Calculated properties

compound & symmetry & case & theory & remark & result \\
\hline
methylated amorphous SiO2 (a model of SiOCH), with 2.8 Si-CH3 and 1.4 OH per nm² & - & reaction O-H* + SiHCl3 → O-SiHCl2* + HCl, 1.45 nm² cell & r2SCAN+rVV10 & one patch of a glass that a learned potential made; the slab may have a lower form & H–Cl separation at the saddle point for the bond that forms 1.87 Å; Si–O separation at the saddle point for the bond that forms 1.78 Å; dTS(O–H) of the bond cleaved in the reaction 1.03 Å; dTS(Si–Cl) of the bond cleaved in the reaction 2.42 Å; lower bound for the imaginary normal-mode frequency of the first-order saddle point 99 cm⁻¹; ZPE contribution to the energy of the transition state measured from the separated reactants -0.01 eV \\
gas-phase dissociative electron attachment e⁻ + Si(allyl)Me3 → SiMe3 + allyl⁻ & - & - & CCSD(T)//ωB97X-D3(BJ) & not checked against measurements & thermochemical threshold at 0 K 2.83 eV \\
the Σ11 (77-1)/(-5-57)[1-10] asymmetric tilt grain boundary in rock-salt MgO & - & - & PBEsol & not checked against measurements & ideal work of separation 2.41 J m-2 \\
amorphous In-Ga-Zn oxide (In:Ga:Zn = 4:1:1) & - & O atom (bonded to 3 In and 1 Ga; 3.60 Å from the defect) at an O vacancy (charge +2; the missing O was bonded to 4 In; nearest metals In at 2.3 Å, In at 2.3 Å, In at 2.5 Å, In at 2.6 Å and Ga at 3.7 Å) & LAK on r2SCAN geometries & such values missed their lab check; a learned potential made the glass & ¹⁷O quadrupolar coupling constant C_Q 2.87 MHz \\
thermal Mo ALD on Mo(321) from cyclopentadienylmolybdenum dicarbonyl nitrosyl followed by N₂H₄ & - & doses: 10 Pa for 2 s then 100 Pa for 10 s, with 5 s purges & a mean-field microkinetic model on rev-vdW-DF2 (worse than guessing on published processes) & this model missed its lab check; every site acts as a step edge in the model; the model has no sink for the precursor's carbon, so any that stays limits growth; saturation is unsure, as dense layers rebuild the surface; no growth of Mo, with solid C favoured; that may be false, as this functional puts deposition too far uphill & net Mo deposition per ALD cycle at 200 °C 0.00 atoms/nm² \\
hexagonal Co & P6₃/mmc & uniaxial tension along [21̄1̄0] superimposed on a constant hydrostatic pressure of 4 GPa, other stress components relaxed, stress and strain relative to the hydrostatic state & PBEsol & - & transverse strain along [0001] at 10% tensile strain -2.0 % \\
rutile-type TiO₂ with 1 substitutional Al on the Ti sublattice and 1 interstitial H per 8-formula-unit cell & - & minimum-energy arrangement among those tried, (110) film, biaxial in-plane strain = 0%, P1, ideal rutile coordinate system with a ≤ b & PBEsol & the same calculation in PBEsol on the r2SCAN+rVV10 structure missed its lab check & ε∞ along a 6.37; electronic dielectric constant ε∞ along b 6.45; ε∞ (E ∥ c) 7.46 \\
o-phase HfO₂(100) on an amorphous SiO₂ layer & - & O atom (bonded to 1 O at 1.42 Å and 2 Hf at 2.03 to 2.16 Å; bonded to the added O; 0.1 Å into the orthorhombic HfO2 from the interface) at interstitial O (charge 0; 1.3 Å into the amorphous SiO2 from the interface) in a stack & HSE06 ΔSCF & atoms' shifts narrowly missed their lab check; one small model of the interface & defect-induced shift in the O 1s binding energy of the same atom 1.55 eV \\
isolated Li⁰–Sc⁰ atom pair & - & ΔE = E_pair − ΣE_atom, lowest electronic state identified & scalar-relativistic r2SCAN & not checked against measurements & interatomic potential energy U(r) at r = 0.07 Å 8111.1 eV; interatomic potential energy U(r) at r = 0.1 Å 4818.3 eV; interatomic potential energy U(r) at r = 0.125 Å 3404.1 eV; interatomic potential energy U(r) at r = 0.15 Å 2534.2 eV; interatomic potential energy U(r) at r = 0.2 Å 1547.2 eV; interatomic potential energy U(r) at r = 0.25 Å 1009.6 eV \\
gas-phase dissociation InH3(NMe3) → InH2(NMe3) + H & - & - & B2GP-PLYP-D3(BJ)//ωB97X-D3(BJ) & not checked against measurements & bond dissociation energy at 0 K 3.11 eV \\
the bcc W(110) / 7 C atoms per nm² / bcc W(110) junction & - & listed from the bottom up, close-packed rows parallel & LAK + Landauer transport & the same calculation in r2SCAN missed its lab check on sharp joins of pure metals; an idealized interface & area-normalized resistance 1.11 fΩ m²; mean electron reflectivity 43.6 %; area-normalised Landauer conductance, G/A 0.3926 ×10¹⁵ S/m² \\
HfSi2 & Cmcm & 0.2 at.% excess Si & RPBE + transition-state theory with r2SCAN vibrations & the same calculation in r2SCAN missed its lab check on diffusion in compounds; a lower path may exist & Ea of the net-transport (non-tracer) diffusivity of Hf along b at 300 °C 5.88 eV; log₁₀ of the b-axis Hf diffusivity for net mass transport (not the tracer diffusivity) in cm²/s at 100 °C -79.0; log₁₀ of the b-axis Hf diffusivity for net mass transport (not the tracer diffusivity) in cm²/s at 300 °C -51.3; log₁₀ of the b-axis Hf diffusivity for net mass transport (not the tracer diffusivity) in cm²/s at 400 °C -43.6 \\
amorphous multicomponent oxide with In, Ga and Zn cations in a mole ratio of 2:2:1 & - & O atom (bonded to 2 In, 1 Ga and 1 Zn at 1.92 to 2.35 Å), pristine, quenched model 3 & LAK on r2SCAN geometries & such values missed their lab check; a learned potential made the glass & ¹⁷O quadrupolar coupling constant C_Q -2.82 MHz \\
an intermediate of the gas-phase ligand exchange Ga(C2H5)3 + AlH3 → GaH(C2H5)2 + AlH2(C2H5) & - & singlet, with both the old and the new bonds & ωB97X-D3(BJ) & - & length of the Ga–C bond that is cleaved in the reaction 2.24 Å; bond order (Mayer) of the Ga–C bond broken on going from reactants to products 0.46; length of the Al–H bond that is cleaved in the reaction 1.73 Å; bond order (Mayer) of the Al–H bond broken on going from reactants to products 0.49; d(Ga–H) for the bond formed by the reaction 1.75 Å; Mayer bond index of the Ga-H bond that the reaction creates 0.43 \\
Pt(111)/wz-AlN(0001)/Pt(111) heterostructure under short-circuit conditions & - & single-domain film of 8 cation layers, abrupt interfaces, fcc-Pt coherently strained to the film & RPBE on r2SCAN+rVV10 geometries & the same calculation in HSE06 missed its lab check; an electrode reconstructed & electron barrier height for polarization directed away from the interface 3.03 eV; electron Schottky barrier height with polarization pointing toward the interface 3.02 eV; hole barrier height for polarization directed away from the interface 1.30 eV; p-type SBH (polarization into the interface) 1.32 eV \\
elementary step *SiH₃F → *SiH₃ + *F on tetragonal-phase MoSi₂(110) with mixed Mo/Si termination & - & - & rev-vdW-DF2 & this method missed its lab check; it probably has a faster way to split & Ea from the adsorbed reactant 0.64 eV; transition-state energy relative to the gas-phase reactant -0.71 eV \\